Calculations on W3Mo4 (C2/m) with EAM (force field) yield an incompressibility of 294 GPa.
Calculations on ordered HgS0.5Se0.5 (#156) with PET-OMAD-S (machine-learned potential) yield an incompressibility of 54 GPa.